β-silicon carbide, point defect Ag_Si, 3C polytype, charge +1, spin 1, about C3v symmetry, nucleus: C with 4 Si at 1.88 to 1.89 Å, 2.91 Å from the atom with the most spin, mean of 6 alike by DFT-HSE06 → principal ¹³C hyperfine value (smallest in size) 4.64 MHz, principal ¹³C hyperfine value (middle in size) 4.70 MHz, principal ¹³C hyperfine value (largest in size) 11.5 MHz, core-polarization part of the isotropic ¹³C hyperfine coupling -2.35 MHz
carbon (C) (Fd-3m), Be_C–Sn_C pair, charge -1, spin 1/2, about C3v symmetry, nucleus: C with 4 C at 1.52 to 1.54 Å, 3.51 Å from the atom with the most spin, mean of 3 alike by DFT-HSE06 → principal ¹³C hyperfine value (smallest in size) 31.7 MHz, principal ¹³C hyperfine value (middle in size) 32.3 MHz, principal ¹³C hyperfine value (largest in size) 39.7 MHz, core-polarization part of the isotropic ¹³C hyperfine coupling -2.01 MHz